Computed values

LiAu3 (Pm-3m), r2SCAN structure / r2SCAN / ρ₀λ product (constant mean free path approximation) 12.0 ×10⁻¹⁶ Ω m²
TiNiSi-type AlPdY, r2SCAN structure, axes b < a < c / r2SCAN / ρ₀λ product along a (constant mean free path approximation) 18.2 ×10⁻¹⁶ Ω m² / b-axis ρ₀λ figure of merit in the constant-mean-free-path approximation 16.7 ×10⁻¹⁶ Ω m² / resistivity–mean free path product for transport along c, constant-λ approximation 25.5 ×10⁻¹⁶ Ω m² / resistivity times electron mean free path (same λ for all states, from the directional mean of the conductivity) 19.5 ×10⁻¹⁶ Ω m²
cubic InMgLi2 (#225), r2SCAN structure / r2SCAN+SOC / ρ₀λ product (constant mean free path approximation) 11.8 ×10⁻¹⁶ Ω m²
B19 CdAu (#51) / LAK (remark: not checked against measurements) / ρ₀λ product along a (constant mean free path approximation) 8.87 ×10⁻¹⁶ Ω m² / b-axis ρ₀λ figure of merit in the constant-mean-free-path approximation 9.47 ×10⁻¹⁶ Ω m² / resistivity–mean free path product for transport along c, constant-λ approximation 9.58 ×10⁻¹⁶ Ω m² / ρλ averaged over directions at constant λ 9.30 ×10⁻¹⁶ Ω m²
tetragonal Be12Mo (#139), r2SCAN structure / r2SCAN / ρ₀λ product along a (constant mean free path approximation) 26.1 ×10⁻¹⁶ Ω m² / resistivity–mean free path product for transport along c, constant-λ approximation 15.6 ×10⁻¹⁶ Ω m² / resistivity times electron mean free path (same λ for all states, from the directional mean of the conductivity) 21.3 ×10⁻¹⁶ Ω m²
half-Heusler PtMgSb, r2SCAN structure / LAK / ρ₀λ product (constant mean free path approximation) 11.5 ×10⁻¹⁶ Ω m²
ZrIrSi (Pnma), r2SCAN structure, axes b < a < c / r2SCAN+SOC / ρ₀λ product along a (constant mean free path approximation) 27.6 ×10⁻¹⁶ Ω m² / b-axis ρ₀λ figure of merit in the constant-mean-free-path approximation 18.1 ×10⁻¹⁶ Ω m² / resistivity–mean free path product for transport along c, constant-λ approximation 16.6 ×10⁻¹⁶ Ω m² / resistivity times electron mean free path (same λ for all states, from the directional mean of the conductivity) 19.8 ×10⁻¹⁶ Ω m²
Lu4C7 (P21/c), r2SCAN structure, axes a < c < b / r2SCAN (remark: its Fermi surface is small, so slight doping could change this greatly; it has a gap, or nearly one, in some functional, so may be no metal) / resistivity times electron mean free path (same λ for all states, from the directional mean of the conductivity) 307 ×10⁻¹⁶ Ω m²
AgSbTe2 (R-3m), r2SCAN structure / PBEsol (remark: without dispersion, so weakly bound layers or chains may lie too far apart; the lattice has imaginary phonons at 295 K in one or more functionals) / ρ₀λ product along a (constant mean free path approximation) 30.4 ×10⁻¹⁶ Ω m² / resistivity–mean free path product for transport along c, constant-λ approximation 31.4 ×10⁻¹⁶ Ω m² / resistivity times electron mean free path (same λ for all states, from the directional mean of the conductivity) 30.7 ×10⁻¹⁶ Ω m²
orthorhombic Rh3Li (#44), r2SCAN structure, axes a < c < b / r2SCAN / ρ₀λ product along a (constant mean free path approximation) 4.65 ×10⁻¹⁶ Ω m² / b-axis ρ₀λ figure of merit in the constant-mean-free-path approximation 9.92 ×10⁻¹⁶ Ω m² / resistivity–mean free path product for transport along c, constant-λ approximation 6.87 ×10⁻¹⁶ Ω m² / resistivity times electron mean free path (same λ for all states, from the directional mean of the conductivity) 6.50 ×10⁻¹⁶ Ω m²
A15 AlNb3 / r2SCAN+SOC (remark: not checked against measurements; the phonons aren't converged; the lattice has imaginary phonons at 295 K in one or more functionals) / ρ₀λ product (constant mean free path approximation) 8.06 ×10⁻¹⁶ Ω m²
B27 TiSi / LAK (remark: not checked against measurements) / ρ₀λ product along a (constant mean free path approximation) 32.9 ×10⁻¹⁶ Ω m² / b-axis ρ₀λ figure of merit in the constant-mean-free-path approximation 29.8 ×10⁻¹⁶ Ω m² / resistivity–mean free path product for transport along c, constant-λ approximation 32.9 ×10⁻¹⁶ Ω m² / ρλ averaged over directions at constant λ 31.8 ×10⁻¹⁶ Ω m²
9R Li (#166) / HSE06 (remark: not checked against measurements) / ρ₀λ product along a (constant mean free path approximation) 9.93 ×10⁻¹⁶ Ω m² / resistivity–mean free path product for transport along c, constant-λ approximation 9.62 ×10⁻¹⁶ Ω m² / ρλ averaged over directions at constant λ 9.83 ×10⁻¹⁶ Ω m²
orthorhombic RhNbSi (#62), r2SCAN structure, axes b < a < c / LAK / ρ₀λ product along a (constant mean free path approximation) 58.4 ×10⁻¹⁶ Ω m² / b-axis ρ₀λ figure of merit in the constant-mean-free-path approximation 43.5 ×10⁻¹⁶ Ω m² / resistivity–mean free path product for transport along c, constant-λ approximation 55.7 ×10⁻¹⁶ Ω m² / resistivity times electron mean free path (same λ for all states, from the directional mean of the conductivity) 51.7 ×10⁻¹⁶ Ω m²
trigonal Ti6O (#163), r2SCAN structure / PBEsol / ρ₀λ product along a (constant mean free path approximation) 28.1 ×10⁻¹⁶ Ω m² / resistivity–mean free path product for transport along c, constant-λ approximation 20.8 ×10⁻¹⁶ Ω m² / resistivity times electron mean free path (same λ for all states, from the directional mean of the conductivity) 25.2 ×10⁻¹⁶ Ω m²
orthorhombic Bi3Ba2 (#71), r2SCAN structure, axes a < b < c / r2SCAN+SOC (remark: without dispersion, so weakly bound layers or chains may lie too far apart) / ρ₀λ product along a (constant mean free path approximation) 46.1 ×10⁻¹⁶ Ω m² / b-axis ρ₀λ figure of merit in the constant-mean-free-path approximation 13.6 ×10⁻¹⁶ Ω m² / resistivity–mean free path product for transport along c, constant-λ approximation 229 ×10⁻¹⁶ Ω m² / resistivity times electron mean free path (same λ for all states, from the directional mean of the conductivity) 30.2 ×10⁻¹⁶ Ω m²
AuGa2 (Fm-3m) / RPBE (remark: not checked against measurements) / ρ₀λ product (constant mean free path approximation) 10.5 ×10⁻¹⁶ Ω m²
hexagonal CuScGe (#189), r2SCAN structure / LAK / ρ₀λ product along a (constant mean free path approximation) 78.9 ×10⁻¹⁶ Ω m² / resistivity–mean free path product for transport along c, constant-λ approximation 32.4 ×10⁻¹⁶ Ω m² / resistivity times electron mean free path (same λ for all states, from the directional mean of the conductivity) 53.4 ×10⁻¹⁶ Ω m²
cubic SnSc3C (#221), r2SCAN structure / LAK / ρ₀λ product (constant mean free path approximation) 20.0 ×10⁻¹⁶ Ω m²
β-WB (Cmcm), r2SCAN structure, axes c < a < b / PBEsol / ρ₀λ product along a (constant mean free path approximation) 8.51 ×10⁻¹⁶ Ω m² / b-axis ρ₀λ figure of merit in the constant-mean-free-path approximation 7.48 ×10⁻¹⁶ Ω m² / resistivity–mean free path product for transport along c, constant-λ approximation 5.68 ×10⁻¹⁶ Ω m² / resistivity times electron mean free path (same λ for all states, from the directional mean of the conductivity) 7.02 ×10⁻¹⁶ Ω m²
cubic CuS2 (#205), r2SCAN structure / r2SCAN / ρ₀λ product (constant mean free path approximation) 12.9 ×10⁻¹⁶ Ω m²
hexagonal SnPdLa (#189), r2SCAN structure / LAK / ρ₀λ product along a (constant mean free path approximation) 79.1 ×10⁻¹⁶ Ω m² / resistivity–mean free path product for transport along c, constant-λ approximation 26.0 ×10⁻¹⁶ Ω m² / resistivity times electron mean free path (same λ for all states, from the directional mean of the conductivity) 47.1 ×10⁻¹⁶ Ω m²
monoclinic Pd2Ca5 (#15), r2SCAN structure, axes b < c < a / r2SCAN+SOC / resistivity times electron mean free path (same λ for all states, from the directional mean of the conductivity) 26.9 ×10⁻¹⁶ Ω m²
Cu2ScAl (Fm-3m) / LAK (remark: not checked against measurements) / ρ₀λ product (constant mean free path approximation) 12.9 ×10⁻¹⁶ Ω m²